β-Mg₂Si, Pt-for-Mg substitution (Pt_Mg), on 1 of 16 sublattice sites | AM05 (remark: doubtful: it includes the strain energy of another functional's geometry) | substitution energy E_sub -0.1 eV
tetragonal Au1 Ta3 in P4/mmm, #123, (110)-oriented surface, film thickness 4.8 Å | r²SCAN | WF 4.5 eV
hexagonal As1 Au1 Sr1 in P6̄m2, #187 | r²SCAN | volume per atom 25 Å³ per atom
triclinic Al2 Fe3 Si3 in P1̄, #2, Mo-for-Al substitution (Mo_Al) (13-fold site), on 1 of 8 sublattice sites | PBEsol+SOC (remark: doubtful) | net μ_spin per cell 0.909 Bohr magnetons | largest local spin magnetic moment μ_spin 0.308 Bohr magnetons
rhombohedral Al1 Ga8 Ni6 in R3̄, #148, Zn-for-Ga substitution (Zn_Ga) (6-fold site), on 1 of 16 sublattice sites | r²SCAN | substitution energy E_sub 0.4 eV
tetragonal Nb4 Ti4 Zn1 in I4/mmm, #139, (100)-oriented surface, film thickness 14.0 Å | PET-MAD-S 1.6 (machine-learned potential) | surface energy σ 2.3 J/m²
rhombohedral Ni9 Ti2 Y1 in R3̄m, #166 | r²SCAN | ρ 7.817 g/cm³ | mean nearest-neighbor separation 2.435 Å | lattice parameter along the a axis 4.758 Å | c-axis lattice parameter 23.17 Å | average distance from Ti to its 16 nearest neighbors 2.819 Å
tetragonal Co1 Fe1 Mn2 N4 in I4̄, #82, Mg-for-Mn substitution (Mg_Mn) (site 1 of 2), on 1 of 8 sublattice sites | GAM | average DOS within approximately ±0.4 eV of the Fermi level 0.716 states/eV per atom
TiFeTe in F-43m | HSE | calculated largest spacing between adjacent energy levels near the Fermi level 2.034 eV | calculated occupied-unoccupied gap 2.034 eV
orthorhombic Au1 K1 P1 Rb1 in Amm2, #38, neutral K-on-Au antisite defect (K_Au), 32-atom supercell, referenced to the pure elements | GGA-PBEsol | E_f 1.8 eV
tetragonal As2 La1 Pd7 in I4/mmm, #139, (100)-oriented surface, film thickness 6.2 Å | GGA-PBEsol | average DOS within approximately ±0.2 eV of the Fermi level 0.475 states/eV per atom
rhombohedral O1 Zn1 in R3m, #160, (112̄0)-oriented surface, film thickness 8.1 Å | HSE | mean nearest-neighbor separation 1.921 Å | vertical distance between the film's topmost and bottommost nuclei 6.468 Å | smallest interatomic separation 1.854 Å
Nb3Rh in Pm-3n, Au substituting for Rh, 6.25% Au | HSE | average DOS within approximately ±0.4 eV of the Fermi level 0.612 states/eV per atom
Ba4 In1 O1, (001) film, slab thickness of about 9 Å, indexed in the ordered cell, Ba atoms nearest the surface replaced with Ca | HSE | WF 2.6 eV
tetragonal ordered PbS₀.₅Se₀.₅ in I4₁/amd, #141, (110)-oriented surface, film thickness 6.4 Å | TASK | electron affinity (EA) 3.7 eV
TaPt4 in I4/m, (110) surface, 13.3 Å film | r²SCAN+SOC | WF 5.0 eV
orthorhombic Al1 Ga2 Sb3 in Pmm2, #25, neutral Ga-on-Sb antisite defect (Ga_Sb) (site 1 of 4), 24-atom supercell, referenced to the pure elements | LDA (remark: doubtful: it includes the strain energy of another functional's geometry) | E_f 1.5 eV
orthorhombic ordered Sn₀.₃₇₅Ge₀.₂₅Si₀.₃₇₅ in Pmm2, #25 | MS1 | calculated occupied-unoccupied gap 0.000 eV
RbLiSe in P4/nmm, (100) surface, 6.8 Å film | PET-MAD-S 1.6 (machine-learned potential) | surface energy σ 0.4 J/m²
tetragonal Ga1 Pd9 Sn2 in I4mm, #107, neutral vacancy on the Pd sublattice (V_Pd) (site 4 of 6), 24-atom host supercell | r²SCAN+SOC | average DOS within approximately ±0.4 eV of the Fermi level 0.377 states/eV per atom
hexagonal Au5 Cu1 in P6̄2m, #189, neutral vacancy on the Cu sublattice (V_Cu), 36-atom host supercell | r²SCAN+rVV10 | average DOS within approximately ±0.4 eV of the Fermi level 0.315 states/eV per atom
hexagonal B1 Nb1 Ni1 in P6̄2m, #189, Ti-for-Nb substitution (Ti_Nb), on 1 of 9 sublattice sites | SevenNet-0 (machine-learned potential) | substitution energy E_sub -0.6 eV
monoclinic Ge1 Pd1 S2 Te1 in C2/m, #12 | HSE | hole effective mass m_h* harmonically averaged over directions 0.677 m0
NiCu5 in Amm2, neutral Cu vacancy (site 3 of 5), 36-atom cell | HISS | average DOS within approximately ±0.4 eV of the Fermi level 0.250 states/eV per atom
monoclinic Cu4 Ge1 S3 Se1 Sn1 Te4 Zn2 in Cm, #8 | r²SCAN | volume per atom 24 Å³ per atom
Sc2SeS in R3m, (11-20) surface, 7.3 Å film | r²SCAN | average DOS within approximately ±0.2 eV of the Fermi level 0.659 states/eV per atom
tetragonal Pd5 Sb1 Ti1 in P4/mmm, #123, Cd-for-Sb substitution (Cd_Sb), on 1 of 4 sublattice sites | OFR2 (remark: doubtful: it includes the strain energy of another functional's geometry) | substitution energy E_sub 0.0 eV
tetragonal Co1 Fe1 Mn2 in I4/mmm, #139, (100)-oriented surface, film thickness 5.2 Å | HSE (remark: doubtful) | WF 3.7 eV
monoclinic Pt1 S4 Se2 Sn2 in Cm, #8 | rVV10 (remark: doubtful: it relaxed to a cell whose proportions differ from the given one's by over 8%; without LO-TO splitting) | highest optical phonon frequency at Γ 306 cm-1
tetragonal Au2 Mg1 Sc3 in P4/mmm, #123, (101)-oriented surface, film thickness 13.0 Å | MS-B86bl | average DOS within approximately ±0.2 eV of the Fermi level 0.886 states/eV per atom
rhombohedral In7 Te10 in R32, #155, Fe-for-In substitution (Fe_In) (site 1 of 3), on 1 of 14 sublattice sites | r²SCAN+rVV10 | net μ_spin per cell 5 Bohr magnetons | largest local spin magnetic moment μ_spin 3.609 Bohr magnetons
tetragonal Se1 Si2 Te1 Zr2 in P4mm, #99, As-for-Si substitution (As_Si), on 1 of 8 sublattice sites | GGA-PBEsol (remark: doubtful: it relaxed to a cell whose proportions differ from the given one's by over 8%) | average DOS within approximately ±0.4 eV of the Fermi level 0.267 states/eV per atom